r²SCAN+D3(BJ) gives YPd2Zn3 (space group P6/mmm) an atomic volume of 17 Å³/atom.

r2SCAN meta-GGA predicts that IrTi7 (space group I4/mmm) has a DOS within ~0.2 eV of EF of 1.528 states/eV per atom and a total-energy difference E − E_Fm-3m of -127.9 meV atom⁻¹.

r2SCAN meta-GGA gives Cs3RbNa2BiAs (space group P3m1, #156) an atomic volume of 43 Å³/atom.

r2SCAN meta-GGA predicts that Hf5TeS3 (space group Cm, #8) has a mean first-shell distance at the Hf site of 2.819 angstrom.

M05 gives Al3B2Sb3As2 (space group R3m, #160) (remark: doubtful: the k-mesh, or the interpolation on it, may be too coarse) a calculated smallest direct gap of 0.828 eV.

r2SCAN meta-GGA predicts that Sr2BiSbO2Te3 (space group Cm, #8) has an atomic volume of 28 Å³/atom.

GFN1-xTB (tight binding) predicts that In2PAs (space group P4/mmm, #123) has an atomic volume of 20 Å³/atom.

mBEEF gives RuCu2 (space group P-3m1) a ΔHf of 0.2 eV/atom.

r2SCAN meta-GGA gives Hg3Mg5S7Se (space group P3m1, #156) ((0001) biaxial strain, ε = +1%) a directionally averaged hole effective mass (harmonic mean) of 0.442 mₑ, an E_strain of 1.416 meV atom⁻¹ and a mean in-plane stress (negative in compression) of 0.950 GPa.

HSE06+D3(BJ) gives TiSn3S8 (space group P3m1, #156) (uniaxial [1-100] strain of -1%) a calculated smallest direct gap of 1.402 eV.

HSE06 hybrid DFT predicts that PdCuSn4 (space group P4/mmm, #123) has a ΔHf of -0.2 eV/atom.

PET-OMat-S (machine-learned potential) gives CsGeTaS5 (space group P-1) (at 3 GPa) an atomic volume of 24 Å³/atom.